Calculated properties

formula  space group  case  theory  remark  electron affinity χ [eV]
Ag₂HfCl₆  P3̄1m  two-dimensional (2D) nanosheet, 4 layers  optB88-vdW  doubtful: the cell may not be fully relaxed  4.60
HfSeHBr  R3m  two-dimensional (2D) nanosheet, 2 layers  HSE06+D3(BJ)  doubtful  4.95
RaCa₂As₂ (112̄0)  P3̄m1  7.3 Å film  HSE  -  2.73
NiS2  P21/c  sheet, 2 layers  HISS  -  3.81
MgAgInSe₃ (0 1 0)  Cm  4.2 Å film  r²SCAN  -  3.78
ZnBr2  I-42d  (110) surface, 10.2 Å film  r²SCAN  -  3.68
IrSbS (1 0 0)  Pca2₁  6.0 Å film  r²SCAN  -  4.51
InSiS₃  P3̄1m  two-dimensional (2D) nanosheet, 1 layer  HSE06+D3  -  3.98